First-principles data

* aluminum adlayer on NiAl(110) with mixed Al/Ni termination, in-plane cell area 0.94 nm²: rev-vdW-DF2 (remark: lies above a mixture of thinner and denser layers in rev-vdW-DF2) WF at 4.3 per nm² 4.50 eV, average Bader charge per adsorbate at a coverage of 4.3 nm⁻² 0.65 e, WF at 6.4 per nm² 4.60 eV, average Bader charge per adsorbate at a coverage of 6.4 nm⁻² 0.40 e, WF at 8.5 per nm² 4.44 eV, average Bader charge per adsorbate at a coverage of 8.5 nm⁻² 0.40 e